| Compound | Symmetry | Case | Theory | Remark | Result |
|---|---|---|---|---|---|
| LaNiGe (lanthanum nickel germanide) | #187 | - | DFT (PBEsol) | - | density of states within about 0.2 eV of the Fermi level 0.943 states/eV per atom; mean Fermi velocity 2.924 10⁵ m/s; shear modulus (Hill average) 22.01 GPa; Young's modulus (Hill average) 61.29 GPa; elastic constant C11 137.4 GPa; elastic constant C12 100.8 GPa |
| MgAgAl intermetallic | #63 | lattice fixed to that of MgCuAl | DFT (PBEsol) | doubtful: a control may not isolate what it is meant to, or may not be quite as described | electron-phonon coupling constant λ 0.427; electrons' mean free path at 300 K 11.62 nm |
| CuCdAlTe3 | Cm | - | r2SCAN meta-GGA | - | formation energy -0.46 eV/atom |
| Hf<sub>5</sub>Pt<sub>3</sub> intermetallic | #115 | +3% [001] uniaxial strain, lateral dimensions fixed | DFT (PBEsol) | without LO-TO splitting | highest zone-center phonon frequency 231 cm-1 |